First-principles data

r²SCAN on HSE06 geometries predicts that Zn(Sn) in cassiterite (tin dioxide) (charge 0, spin 1, about C2v symmetry, nucleus: Sn with 6 O at 2.05 to 2.08 Å, 4.8 Å from the atom with the most spin, mean of 4 alike) (remark: a lower, rearranged state exists; the isotropic part lacks core polarization) has an isotropic ¹¹⁹Sn hyperfine coupling constant A_iso of 11.1 MHz and an A_dip(¹¹⁹Sn) (A∥ = A_iso + 2A_dip) of -0.34 MHz.